SrYScHf₂N₅ (space group P6₃mc, #186)
functional: r2SCAN
density: 8.23 g/cm³
energy above competing phases: 14 meV/atom
cohesive energy: 6.54 eV/atom
states at Fermi level: 0.14 per eV per atom

Tl₃CdBr₂Cl₃ (space group C2/m, #12)
functional: r²SCAN+rVV10
density: 6.28 g/cm³
energy above competing phases: 46 meV/atom
cohesive energy: 2.84 eV/atom

Zr₂TiAl₃ (space group R3̄m, #166)
functional: r2SCAN
density: 4.69 g/cm³
energy above competing phases: 10 meV/atom
cohesive energy: 4.97 eV/atom
states at Fermi level: 0.73 per eV per atom

Rb₂Cr₂O₇ (space group C2/c, #15)
functional: r2SCAN
density: 3.29 g/cm³
energy above competing phases: -30 meV/atom
cohesive energy: 4.61 eV/atom
measured: Rb2Cr2O7 (triclinic, P-1): density 3.125 g/cm³

NaCu₁₅Zn₈Sn₈S₃₂ (space group P4̄, #81)
functional: r²SCANh
density: 4.49 g/cm³
energy above competing phases: 11 meV/atom

Li₂ScSiN₃ (space group C2/m, #12)
functional: r2SCAN
density: 3.02 g/cm³
cohesive energy: 4.97 eV/atom

TaSeBr (space group C2/m)
functional: vdW-DF-cx
density: 8.18 g/cm³
energy above competing phases: 14 meV/atom
states at Fermi level: 0.30 per eV per atom

K8Ba8Nb7ReS32 (space group Pm)
functional: r2SCAN
density: 3.32 g/cm³
energy above competing phases: 13 meV/atom
cohesive energy: 4.67 eV/atom

BiZnO₂Cl (space group P2₁/m, #11)
functional: r²SCAN+rVV10
density: 6.41 g/cm³
cohesive energy: 3.74 eV/atom

WGe₂ (space group Pnma, #62)
functional: r2SCAN
density: 11.57 g/cm³
energy above competing phases: 71 meV/atom
cohesive energy: 5.17 eV/atom
states at Fermi level: 0.11 per eV per atom
measured: WGe2 (MoSi2 type, I4/mmm): density 12.1 g/cm³ (X-ray density, Ge-rich limit of homogeneity range, X-ray powder diffraction)

CuHgZnAlTe₄ (space group I4̄, #82)
functional: r²SCAN+rVV10
density: 6.20 g/cm³
energy above competing phases: 6 meV/atom
cohesive energy: 2.91 eV/atom

V3Re4N5 (space group P-6m2)
functional: r2SCAN
density: 13.43 g/cm³
energy above competing phases: 2 meV/atom
cohesive energy: 6.41 eV/atom
states at Fermi level: 0.22 per eV per atom